Simulation summary

Q: What does GGA-PBEsol give for neutral Al on the W site (AlW) in AlCNbW [P6₃mc] (32-atom cell, μi = μi(pure element))?
A: The energy of formation is 0.81 eV.

Q: What does optB88-vdW give for a free-standing 2D crystal of Hf₂Se₃Te₃Zr [Cm] (1 layer thick)?
A: The heat of formation is -1.08 eV atom⁻¹.